Simulation summary

PBEsol on HSE06 geometries gives C on O's site next to Ge on Al's site in α-Al2O3 (R-3c) (charge 0, spin 1/2, about C1 symmetry, nucleus: O with 3 Al at 1.87 to 1.99 Å and 1 Ge at 2.03 Å, 2.76 Å from the atom with the most spin) an isotropic ¹⁷O HFCC of -6.05 MHz, an anisotropic ¹⁷O hyperfine coupling constant b (A∥ = a + 2b) of -4.01 MHz, an e²qQ/h for ¹⁷O of 2.74 MHz and a net spin within the atom's Voronoi cell of 0.024 electrons.
optB86b-vdW on r²SCAN geometries predicts that Rh impurity in Ta2N (P-31m) (element-rich limits at μi = μi(pure element) or where a vacancy formation energy reaches zero, other compounds neglected) (remark: not checked against measurements; a lower, disordered structure isn't counted; this route is in doubt) has an equilibrium activation energy for diffusion by the interstitial mechanism, relative to its most stable site (Ta-rich limit) of 4.53 eV and an equilibrium activation energy for diffusion by the interstitial mechanism, relative to its most stable site (N-rich limit) of 6.07 eV.
r2SCAN meta-GGA gives an La atom inserted into amorphous TaC (optimized from starting points in the largest free-volume pockets, avg. over sites) (remark: this method missed its lab check; a learned potential made the glass; some hops end in hardly any well; the glass settled further at some sites; other atoms move most in some hops; some hops don't start from their lowest state; single hops understate the barrier to diffusion) an Em of the easiest single hop of 2.27 eV.
HSE06 hybrid DFT gives a near-interface H interstitial at HfO2 on GaAs(110) (0.0 Å into the GaAs from interface 2, the lower (110) face of GaAs against HfO2, bonded to 1 H at charge +1, bonded to 1 Hf at charge -1) (remark: one site in one model; the defect moves or rebonds away from this site) a net magnetic moment (spin only) in charge state +1 of 0.00 μB, a shortest bond distance from the H atom, to a neighboring H, charge state +1 of 0.751 Å and an IAO charge of the H atom, charge state +1 of 0.05 e.